| Formula | System | Method | Remark | ⁶⁹Ga principal hyperfine coupling constant (smallest in magnitude) [MHz] | Intermediate-magnitude principal value of the ⁶⁹Ga hyperfine tensor [MHz] | Largest-magnitude principal value of the ⁶⁹Ga hyperfine tensor [MHz] |
|---|---|---|---|---|---|---|
| gallium nitride GaN | pair made of a N vacancy and Cd on the Ga site, charge +1, spin 1/2, about Cs symmetry, nucleus: Ga with 4 N at 1.93 to 1.99 Å, 5.16 Å from the atom with the most spin | HSE06 | this charge is never the stable one; rough, as it's sensitive to the k-mesh; the isotropic part lacks core polarization | 20.2 | 20.4 | 24.8 |